| Crystal | Functional | Remark | Log10 of the forward rate constant in s⁻¹ (200 °C) | Log10 of the forward rate constant in s⁻¹ (300 °C) | Log10 of the forward rate constant in s⁻¹ (400 °C) | Log10 of the backward rate constant in s⁻¹ (300 °C, per site at unit coverages) |
|---|---|---|---|---|---|---|
| the reaction CH3C(O)CHC(CH2)O* → CH2C(O)CHC(CH2)O* + H* on Mo(321) | harmonic transition-state theory on r2SCAN+rVV10//rev-vdW-DF2 | the same calculation in rev-vdW-DF2 missed its lab check on barriers | 7.8 | 8.6 | 9.2 | 3.9 |